First-principles data

Compound & System & Theory & Remark & ΔG(TS3, H transfer) vs. separated reactants at 25 °C [kJ/mol] \\
\hline
Zr–O bond cleavage in Zr(OH)3-OZr(OH)3 (a cluster model of ZrO2) by H2SO4 in aqueous solution & 3 additional explicit water molecules, 1 M preassociated etchant, incoming ligand binds to the metal first & LC-ωPBE-D3(BJ)/SMD//B3LYP-D4 & this method missed its lab check; in ωB97M-V/SMD it lies below a neighboring minimum, so is no barrier from that side; includes the metal's uptake of water; the metal may hold too few waters; forms with a further bridge, which can be much lower, were left out & -127.9 \\